| Crystal | Symmetry | Case | Method | Remark | Result |
|---|---|---|---|---|---|
| LaPtSn intermetallic | P-6m2 | -2.4% (11-20) biaxial strain | PBEsol | - | density of states N(E) averaged over approximately E_F ± 0.2 eV 0.476 states/eV per atom; average v_F 4.422 10⁵ m/s; average in-plane normal stress (+ tensile, − compressive) -2.738 GPa |
| Mg3Rh2PdIn3 intermetallic | P-62m | - | r2SCAN | - | density of states N(E) averaged over approximately E_F ± 0.2 eV 0.427 states/eV per atom |
| HfSeH2 | R3m | - | r2SCAN | - | volume per atom 11.9 Å^3/atom |
| CaHOAt | C2/m | - | PET-MAD-S 1.6 (machine-learned potential) | - | G_Hill 10.37 GPa; isotropic Young's modulus in the Voigt–Reuss–Hill (VRH) scheme 27.13 GPa; Poisson's ratio from the Hill-averaged bulk and shear moduli 0.308; polycrystalline P-wave velocity 2.771 km s⁻¹; polycrystalline transverse sound velocity 1.459 km s⁻¹; elastic Debye temperature θ_D 171.4 K |
| SrCaLa2Cu intermetallic | P4/mmm | - | r2SCAN | - | heat of formation 0.08 eV atom⁻¹ |
| YCuOS | P4/nmm | at 5 GPa | PBEsol | without LO-TO splitting | highest phonon wavenumber at q = 0 (without LO–TO splitting) 569 1/cm |
| BiGaSO6 | P312 | - | r²SCAN+D3(BJ) | - | static dielectric constant 34.6 |
| Ga7N2P2As3 | R3m | +1.5% biaxial strain in the (0001) plane | HSE06 | - | E_strained − E_unstrained 4.873 meV atom⁻¹; average in-plane normal stress (+ tensile, − compressive) 2.709 GPa |
| ordered Cs0.5K0.5CdAs0.25P0.75 | Cm | at p = 1 GPa | LDA | doubtful: the gap is so narrow that the bands may be crossed or inverted | computed minimum direct band gap 0.056 eV |
| Hf2PdAg3 intermetallic | P4mm | - | r2SCAN | - | ρ(300 K) 40.1 μΩ·cm |
| Sb2SO6 | C2/c | - | MACE-MPA-0+D3(BJ) (machine-learned potential) | - | volume per atom 13.9 Å^3/atom |
| TaZr2TiN4 | Cmmm | - | HSE06 | - | volume per atom 10.9 Å^3/atom |